PbFCl-type NdSeF / r2SCAN / magnetic moment: 1.00 μB per atom
ScWFe [Imma] / v2-sregTM / magnetic moment: 0.21 μB per atom
Mn2FePb3 [Cmmm] / HSE06 / magnetic moment: 1.66 μB per atom
tetragonal PbSnCo2Mn2Zr2 [P-4m2], 1 + 1 superlattice / LDA (remark: not the ground state; doubtful: the cells may be in different spin or electronic states, so their differences needn't come from the stated change) / magnetic moment: 0.77 μB per atom
TaNbFe2Ni4 [P4/mmm], 1 + 1 superlattice / OFR2 / magnetic moment: 0.22 μB per atom
tetragonal AlFe2Ti [P4/mmm] / LDA / magnetic moment: 0.00 μB per atom; vs measured: AlFe2Ti (phase not stated): saturation moment per atom 0.0275 μB (4.2 K)
Ti2FeCoNi2GaAl [Pmm2], 1 + 1 superlattice / MS0 / magnetic moment: 0.38 μB per atom
tetragonal Sn8CoMnOs2 [P422], 1 + 1 superlattice / MS-PBEl / magnetic moment: 0.28 μB per atom